Simulation summary

- TaMo5Mn2Ru4 intermetallic (I4mm, tetragonal): HSE06 (remark: doubtful: it includes the strain energy of another functional's geometry) mixing energy relative to Ta3MnRu2 and Mo3MnRu2 in the P4/mmm structure 265.0 meV atom⁻¹